DFT results

| compound | system | functional | remark | result |
|---|---|---|---|---|
| tetragonal (P42/nmc) ZrO2 with Nd on 6.25% of the cation sites and compensating vacancies on 1.56% of the O sites | stress-free, one quasi-random Zr30Nd2O63 cell | HSE06 | the same calculation in r2SCAN+rVV10 missed its lab check; the cell is held, and may deform if free | tr(ε^S)/3 (static, relative) 45.2; lowest principal static dielectric constant at constant strain 22.2; median principal value of the static relative permittivity tensor, constant strain 50.4; maximum principal value of the clamped static dielectric tensor (constant strain) 62.9 |
| t-phase (P42/nmc) ZrO2 with an uncompensated O-vacancy concentration of 4.69% of O sites | Zr32O61 cell at its equilibrium lattice parameters | r²SCAN | the same calculation in r2SCAN+rVV10 missed its lab check | tr(ε^S)/3 (static, relative) 52.3; lowest principal static dielectric constant at constant strain 18.7; median principal value of the static relative permittivity tensor, constant strain 65.7; maximum principal value of the clamped static dielectric tensor (constant strain) 72.5 |
| Hf0.5Zr0.5O2:In (12.5 cat%) in the monoclinic P21/c phase with compensating V_O on 3.12% of sites | fully relaxed Hf14Zr14In4O62 supercell, one special quasi-random structure | r²SCAN | - | tr(ε^S)/3 (static, relative) 18.0; lowest principal static dielectric constant at constant strain 15.5; median principal value of the static relative permittivity tensor, constant strain 18.4; maximum principal value of the clamped static dielectric tensor (constant strain) 20.2 |
| monoclinic Hf0.5Zr0.5O2 (P21/c) alloyed with Ge and Ti at 6.25% and 6.25% of the metal sites, respectively | fully relaxed Hf14Zr14Ge2Ti2O64 supercell, one special quasi-random structure | GGA-PBEsol | - | tr(ε^S)/3 (static, relative) 21.8; lowest principal static dielectric constant at constant strain 17.8; median principal value of the static relative permittivity tensor, constant strain 22.3; maximum principal value of the clamped static dielectric tensor (constant strain) 25.2 |
| P42/nmc tetragonal ZrO2 containing 6.25% tellurium on the metal sites | fully relaxed Zr30Te2O64 supercell, one special quasi-random structure | HSE06 | the same calculation in r2SCAN+rVV10 missed its lab check; the tetragonal cell is distorted, and is tetragonal only on average | tr(ε^S)/3 (static, relative) 49.1; lowest principal static dielectric constant at constant strain 22.8; median principal value of the static relative permittivity tensor, constant strain 51.5; maximum principal value of the clamped static dielectric tensor (constant strain) 72.9 |
| TiO2 (anatase, 8 f.u.) with La on 2 of the Ti sites and 2 Li in interstitial positions | space group P-1, lowest-energy configuration sampled, fully relaxed at zero pressure, a ≤ b in the parent anatase frame, single domain, strain held fixed, 0 K | r2SCAN+rVV10 with PBEsol's Born charges and ε∞ | this method missed its lab check; the anatase cell is partly reconstructed | ⟨ε_s⟩ 41.7; static dielectric constant along a 57.4; b-axis static dielectric constant 38.6; total (ionic + electronic) dielectric constant in the c direction 29.1 |
| Si-doped monoclinic Hf0.5Zr0.5O2 (P21/c) with 6.25% of cation sites substituted | ε_xx = ε_yy = +1% referred to the polar phase's (111) plane, this phase's own lowest-energy orientation, one SQS realization, Hf15Zr15Si2O64 | r²SCAN | not checked against measurements; the monoclinic phase is strongly distorted | tr(ε^S)/3 (static, relative) 26.4; strain-clamped static permittivity along the film normal, long axis at ~55° and twofold axis at ~55° to the normal, normal within its acute angle 22.8; one third of the trace of the optical dielectric tensor 4.61; lowest principal static dielectric constant at constant strain 18.3; median principal value of the static relative permittivity tensor, constant strain 25.9; maximum principal value of the clamped static dielectric tensor (constant strain) 35.1 |
| tetragonal (P42/nmc) Hf0.5Zr0.5O2 with Ce on 6.25% of the cation sites | clamped to the polar phase's (001) plane at -2% biaxial strain, in its own lowest orientation, one quasi-random Hf15Zr15Ce2O64 cell | r²SCAN | the same calculation in r2SCAN+rVV10 missed its lab check | tr(ε^S)/3 (static, relative) 46.9; static permittivity normal to the film at fixed strain, with its fourfold axis in the film's plane 64.6; lowest principal static dielectric constant at constant strain 19.3; median principal value of the static relative permittivity tensor, constant strain 56.6; maximum principal value of the clamped static dielectric tensor (constant strain) 64.8 |
| HfO2:Cr (12.5 cat%) in the monoclinic P21/c phase with compensating V_O on 3.12% of sites | fully relaxed Hf28Cr4O62 supercell, one special quasi-random structure | r²SCAN | - | tr(ε^S)/3 (static, relative) 16.9; lowest principal static dielectric constant at constant strain 14.5; median principal value of the static relative permittivity tensor, constant strain 17.5; maximum principal value of the clamped static dielectric tensor (constant strain) 18.6 |